DFT results

| Crystal | System | Theory | Remark | Electric quadrupole coupling constant C_Q of the ²H nucleus [MHz] | η_Q |
|---|---|---|---|---|---|
| low-density non-crystalline InGaZnO4 (mass density 4.75 g/cm³) | H atom (neighbours Ga at 1.66 Å (which has 4 O), Zn at 1.84 Å (4 O); nearest O at 2.49 and 2.62 Å) at an O vacancy holding one H (charge -1; as H on metal; the missing O was bonded to 1 In, 1 Ga and 2 Zn; nearest metals Zn at 1.7 Å, Ga at 2.0 Å, Zn at 2.3 Å, In at 2.5 Å and Zn at 3.2 Å) | LAK on r2SCAN geometries | such values missed their lab check, which had only other elements; a learned potential made the glass; it may ionize in a larger cell; metals trap two of the electrons, and in HSE06 such forms are almost never as stable as charge +1 | 0.070 | 0.07 |